Simulation summary

Within DFT-HSE06, interstitial O in amorphous In-Zn oxide (In:Zn = 1:1) (at a site where it rests at charge 0 as a peroxide ion, with O bonded to Zn at 1.97 Å, In at 2.33 Å, In at 2.40 Å, and O bonded to In at 2.17 Å, Zn at 2.35 Å, In at 2.38 Å, Fermi level at the conduction band minimum, against ½O2) (remark: a learned potential made the glass; not checked against measurements, and a related check on crystals missed; a single hole may be bound too weakly; one site in one model) is found to have a charged-state formation energy (q = -1) of 0.74 eV. CH$_3$NH adsorbed on Si-terminated t-WSi$_2$(112) was studied in optB88-vdW//rev-vdW-DF2 (remark: the same calculation in rev-vdW-DF2 missed its lab check), where its E$_f$ [CH$_4$(g)/NH$_3$(g)/H$_2$(g) reference] equals -0.28 eV. Ru(C$_2$H$_4$)F$_4$(ads) on Ru(0001) was studied in RPBE//rev-vdW-DF2 (remark: the same calculation in rev-vdW-DF2 missed its lab check; some starts fell apart, so it may be short-lived), where its E$_f$ (vs. Ru(s), CH$_4$(g), HF(g), H$_2$(g)) equals 2.93 eV. Within RPBE//rev-vdW-DF2, MoBr$_2$ adsorbed on the (110) facet of Mo$_5$Si$_3$ with Si as the terminating layer (remark: the same calculation in rev-vdW-DF2 missed its lab check) is found to have a formation energy E$_f$ with respect to solid molybdenum and gaseous HBr and H$_2$ of -2.04 eV. Within HISS, F at an interstitial site in low-density amorphous InGaZnO$_4$, ρ = 4.75 g cm⁻³ (mean over sites, Fermi level at the conduction band minimum, against ½F2) (remark: a learned potential made the glass; not checked against measurements) is found to have a charged-state formation energy (q = -1) of -3.95 eV. chlorine substituting for oxygen in amorphous indium zinc oxide with In:Zn = 1:3 (mean over sites, Fermi level at the conduction band minimum, against ½Cl2 and ½O2) was studied in DFT-HSE06 (remark: a learned potential made the glass; not checked against measurements; the sites that gave a value needn't be typical; some sites trap no further electrons; some of its traps are shallow in r2SCAN, and may ionise in a larger cell), where its charged-state formation energy (q = -1) equals 4.16 eV. Within optB88-vdW//rev-vdW-DF2, HCO adsorbed on the Al/Ir termination of IrAl(110) (remark: the same calculation in rev-vdW-DF2 missed its lab check) is found to have an E$_f$ [CH$_4$(g)/H$_2$O(g)/H$_2$(g) reference] of 0.98 eV. Within HISS, chlorine substituting for oxygen in amorphous gallium zinc oxide with Ga:Zn = 2:1 (at an O site originally bonded to Ga at 1.86 Å, Ga at 1.92 Å, Ga at 2.02 Å, Fermi level at the conduction band minimum, against ½Cl2 and ½O2) (remark: a learned potential made the glass; not checked against measurements; one site in one model) is found to have a charged-state formation energy (q = +1) of 2.86 eV and a charged-state formation energy (q = -1) of 2.33 eV. interstitial carbon close to the interface of SiO$_2$ with the (11$\bar{2}$0) face of 4H-SiC (0.9 Å into the 4H-SiC from interface 1, bonded to 1 C + 2 Si at charge +2, bonded to 1 C + 3 Si at charge -2, Fermi level at the VBM of 4H-SiC, against graphite) was studied in DFT-r2SCAN (remark: one site in one model; not converged with the cell's size; not checked against measurements), where its ΔH$_f$ (q = -2) equals 9.30 eV. Within r2SCAN+rVV10//rev-vdW-DF2, CHCHC adsorbed on Ru/Si-terminated CsCl-type RuSi(110) (remark: the same calculation in rev-vdW-DF2 missed its lab check) is found to have an E$_{form}$ using CH$_4$ gas and H$_2$ gas as references of 4.27 eV. AlH(Me-amd) on Co(0001) (Me-amd: N,N'-dimethylacetamidinate) was studied in rev-vdW-DF2 (remark: this method missed its lab check), where its E$_f$ (vs. Al(s), CH$_4$(g), NH$_3$(g), H$_2$(g)) equals 1.58 eV. Within rev-vdW-DF2, CCHC on O/Rh(111) at an O precoverage of 7.9 atoms/nm² (1.01 nm² cell) (remark: this method missed its lab check on clean surfaces; the layer rearranges into a higher form than its reference, and a lower one may exist; the search may have missed a lower arrangement of the layer) is found to have an E$_{form}$ using CH$_4$ gas and H$_2$ gas as references of 5.61 eV and an adsorption energy relative to that on the clean surface (positive = destabilized) of 1.75 eV.